Simulation summary

C26H28Cl2CuN4Se4 (P-1) | r²SCAN+rVV10 | mean N Bader volume: 13.7 Å3 | mean H Bader volume: 6.4 Å3 | mean Cu Bader volume: 11.8 Å3 | mean C Bader volume: 10.1 Å3 | mean Se Bader volume: 30.1 Å3 | mean Cl Bader volume: 34.1 Å3
Ga4Zn3CuBa2 (P-4m2) | r2SCAN meta-GGA | mean Ba Bader volume: 26.0 Å3 | mean Cu Bader volume: 18.3 Å3 | mean Zn Bader volume: 19.5 Å3 | mean Ga Bader volume: 21.8 Å3
Cu3Li4NaF12 (Im-3) | r2SCAN meta-GGA | mean Na Bader volume: 8.8 Å3 | mean Li Bader volume: 2.8 Å3 | mean Cu Bader volume: 9.3 Å3 | mean F Bader volume: 12.6 Å3
Sn4SF6 (Cmc21) | r²SCAN+rVV10 | mean Sn Bader volume: 23.9 Å3 | mean S Bader volume: 30.6 Å3 | mean F Bader volume: 15.2 Å3
TaNiIr (P63/mmc) | r2SCAN meta-GGA | mean Ta Bader volume: 12.1 Å3 | mean Ni Bader volume: 11.6 Å3 | mean Ir Bader volume: 18.1 Å3
C13H10O4S2 (P21/m) | r²SCAN+rVV10 | mean C Bader volume: 9.7 Å3 | mean H Bader volume: 6.4 Å3 | mean O Bader volume: 17.9 Å3 | mean S Bader volume: 16.2 Å3
low-temperature monoclinic BaBiO3 (P21/c) | r2SCAN meta-GGA | mean Ba Bader volume: 23.9 Å3 | mean Bi Bader volume: 14.5 Å3 | mean O Bader volume: 14.8 Å3
B1 LuSe | r2SCAN meta-GGA | mean Lu Bader volume: 15.1 Å3 | mean Se Bader volume: 28.9 Å3